We ran DFT (r2SCAN) on Mn2Fe3Al4 (space group I4/mmm) and found that its density is 5.50 g/cm3, its formation energy ΔE_cp relative to the most competing phases is 55 meV per atom, its cohesive energy E_c is 4.09 eV/atom and its D(E_F) is 0.55 per eV per atom.
When Zr3S4 (space group Cmmm) is calculated with DFT (r2SCAN), the density is 4.84 g/cm3, the formation energy ΔE_cp relative to the most competing phases is 54 meV per atom, the cohesive energy E_c is 5.94 eV/atom and the D(E_F) is 0.48 per eV per atom.
We ran DFT (PBEsol) on orthorhombic zirconium monoboride (ZrB) (space group Cmcm) and found that its density is 6.43 g/cm3, its formation energy ΔE_cp relative to the most competing phases is 78 meV per atom and its D(E_F) is 0.76 per eV per atom. As measured, ZrB (cubic, Fm-3m) has a density of 6.7 g/cm³ (theoretical density).
We ran r2SCAN+rVV10 on stannite Cu2HgSnSe4 (space group I-42m) and found that its density is 6.51 g/cm3, its formation energy ΔE_cp relative to the most competing phases is 6 meV per atom and its cohesive energy E_c is 3.23 eV/atom. As measured, it has a density of 6.45 g/cm³ (tetragonal, experimental density).
We ran DFT (r2SCAN) on orthorhombic MgPd4Au (space group Cmmm) and found that its density is 11.58 g/cm3, its formation energy ΔE_cp relative to the most competing phases is 1 meV per atom, its cohesive energy E_c is 3.96 eV/atom and its D(E_F) is 0.58 per eV per atom.
We ran r2SCAN+rVV10 on Ba4Nb2WO12 (space group R3m) and found that its density is 6.88 g/cm3, its formation energy ΔE_cp relative to the most competing phases is -5 meV per atom and its cohesive energy E_c is 6.60 eV/atom.
We ran DFT (r2SCAN) on tetragonal LiCuIn4 (space group I4/mcm) and found that its density is 7.01 g/cm3, its formation energy ΔE_cp relative to the most competing phases is 52 meV per atom, its cohesive energy E_c is 2.63 eV/atom and its D(E_F) is 0.39 per eV per atom.
When orthorhombic SrSn3Se4 (space group Cmmm) is calculated with r2SCAN+rVV10, the density is 5.62 g/cm3, the formation energy ΔE_cp relative to the most competing phases is 60 meV per atom and the cohesive energy E_c is 3.77 eV/atom.